Computed values

Calculations on CmSF (No. 129) with r²SCAN yield an electron effective mass of 0.49 m_e.
Calculations on FeNi2Au (No. 139) with r²SCAN yield a colour CIELAB (L*) of 86, a colour CIELAB (a*) of -1, a colour CIELAB (b*) of 2 and a colour CIELAB (C*) of 2.
Calculations on Rb3Na2AuSb2 (No. 166) with r2SCAN+rVV10 yield a nearest neighbours (Au–Sb) of 2.67 Å, a nearest neighbours (Na–Sb) of 3.38 Å, a nearest neighbours (Rb–Au) of 3.44 Å and a nearest neighbours (Rb–Na) of 3.59 Å.
Calculations on CaYTe2 (R-3m) with r2SCAN+rVV10 yield an interband ε2 (0.5 eV) of 0.06, an interband ε2 (0.75 eV) of 0.14, an interband ε2 (1 eV) of 8.3, an interband ε2 (1.25 eV) of 2.8, an interband ε2 (1.5 eV) of 1.7 and an interband ε2 (2 eV) of 1.6.
Calculations on Hf3NiZn2Al3 (P-62m) with r²SCAN yield a resistivity times mean free path along worst axis of 23.5 ×10⁻¹⁶ Ω m².
Calculations on NiIr2 (No. 8) with r²SCAN yield a volume of 13 Å³/atom.
Calculations on ordered Hf0.5Zr1.5Ni (No. 42) with r²SCAN yield an electrons per atom (filled shells, Hf 5d) of 3.1, a band centre from the Fermi level (filled shells, Hf 5d) of -1.70 eV, an electrons per atom (filled shells, Zr 4d) of 3.2, a band centre from the Fermi level (filled shells, Zr 4d) of -1.60 eV, an electrons per atom (filled shells, Ni 3d) of 8.8 and a band centre from the Fermi level (filled shells, Ni 3d) of -2.36 eV.
Calculations on Y6Co2Te (No. 71) with r²SCAN yield a states at the Fermi level of 0.55 per eV per atom.